DFT results

Task: estimate the rev-vdW-DF2 result for Rh(Me-amd)(CO)2 adsorbed on Rh(111) precovered with 6.4 CH3 per nm² (1.57 nm² cell, Me-amd: N,N'-dimethylacetamidinate).
Answer: carbon–oxygen bond length in the adsorbate 1.19 angstrom

Q: What does rev-vdW-DF2 give for Al(dmap)(CH3) adsorbed on Al/Cu-terminated θ-CuAl2(101) (dmap: 1-dimethylamino-2-propoxide)?
A: The carbon–oxygen bond length in the adsorbate is 1.45 angstrom, the aluminum–nitrogen bond length in the adsorbate is 2.10 angstrom and the maximum C-N bond length within the adsorbate is 1.49 angstrom.